First-principles data

[RPBE] tetragonal MoSi2 (I4/mmm), Mg at the Si position (remark: not checked against measurements): formation energy relative to the most stable Mg site in the extreme Mo-rich limit, where a native defect has zero formation energy = 0.00 eV, formation energy relative to the most stable Mg site in the extreme Si-rich limit, where a native defect has zero formation energy = 2.61 eV, defect formation energy relative to the lowest-energy Mg site, with chemical potentials halfway between their extremes = 0.00 eV
[r²SCAN] trigonal Ni2Al3 (P-3m1), Mg at the Al position, the 2d Al site (remark: not checked against measurements): formation energy relative to the most stable Mg site in the extreme Ni-rich limit, where a native defect has zero formation energy = 0.00 eV, formation energy relative to the most stable Mg site in the extreme Al-rich limit, where a native defect has zero formation energy = 0.41 eV, defect formation energy relative to the lowest-energy Mg site, with chemical potentials halfway between their extremes = 0.08 eV
[r²SCAN] monoclinic CuAl (C2/m), Mg at the Cu position, the 4i Cu site whose nearest neighbor is Al at 2.49 Å, cell with β = 125° (remark: not checked against measurements): formation energy relative to the most stable Mg site in the extreme Cu-rich limit, where a native defect has zero formation energy = 1.23 eV, formation energy relative to the most stable Mg site in the extreme Al-rich limit, where a native defect has zero formation energy = 0.33 eV, defect formation energy relative to the lowest-energy Mg site, with chemical potentials halfway between their extremes = 0.78 eV
[PBEsol] orthorhombic NiSi (Pnma), Mg at the Ni position (remark: not checked against measurements): formation energy relative to the most stable Mg site in the extreme Ni-rich limit, where a native defect has zero formation energy = 3.47 eV, formation energy relative to the most stable Mg site in the extreme Si-rich limit, where a native defect has zero formation energy = 0.00 eV, defect formation energy relative to the lowest-energy Mg site, with chemical potentials halfway between their extremes = 1.40 eV
[RPBE] cubic Mo3Al (Pm-3n), Mg at the Mo position (remark: not checked against measurements): formation energy relative to the most stable Mg site in the extreme Mo-rich limit, where a native defect has zero formation energy = 1.73 eV, formation energy relative to the most stable Mg site in the extreme Al-rich limit, where a native defect has zero formation energy = 0.00 eV, defect formation energy relative to the lowest-energy Mg site, with chemical potentials halfway between their extremes = 0.47 eV